Simulation summary

crystal & case & method & remark & minimum Mo-Mo interatomic distance in the cluster [Å] & shortest bond length to surface O [Å] & q$_B$(cluster) [e] & Hirshfeld-partitioned net spin moment on the supported cluster [μ_B] & energy to detach the cluster from the support with its shape held frozen (positive if bound) [eV] \\
\hline
Mo_6 cluster on the clean m-WO$_3$(001) surface & energetically preferred 3D or upright adsorption geometry & r2SCAN+rVV10 & an atom lies within the surface & 2.33 & 2.04 & 3.78 & 0.0 & 12.35 \\